Computed values

r2SCAN meta-GGA run on α-Ga2O3 (R-3c) doped with Hf on 3.12% of the Ga sites (1.3×10²¹ cm⁻³), regularly spaced neutral dopants, constrained to the pristine r2SCAN cell, no SO coupling (remark: the same calculation in HSE06 missed its lab check) finished: Fermi level position above the VBM = 4.866 eV, optical effective mass of the conduction electrons = 0.449 m_e, unscreened free-carrier plasma energy = 2.00 eV